- Sc2TiRu3 (space group P-3m1): DFT (r2SCAN) (remark: doubtful: it includes the strain energy of another functional's geometry) energy of mixing ΔE_mix (reference states: ScRu and TiRu, both in space group Pm-3m) 2.765 meV/atom